ordered CaTiSn0.5Si0.5O5 in #5 (+1.5% biaxial strain in the (010) plane) was studied in DFT (PBEsol), where its lowest ω_opt(Γ) (< 0 if imaginary) equals -166.3 cm⁻¹.
Within vdW-DF-cx, BiSeI in P63mc is found to have a lowest ω_opt(Γ) (< 0 if imaginary) of 21.75 cm⁻¹.
Within PET-MAD-S 1.6 (machine-learned potential), Nb3Rh in #223 (+1.5% biaxial strain in the (001) plane) is found to have a lowest ω_opt(Γ) (< 0 if imaginary) of 113.0 cm⁻¹.
ordered Hg0.25Zn0.75Se0.5Te0.5 in #160 (+1% uniaxial strain along [1-100]) was studied in r2SCAN meta-GGA, where its lowest ω_opt(Γ) (< 0 if imaginary) equals 19.54 cm⁻¹.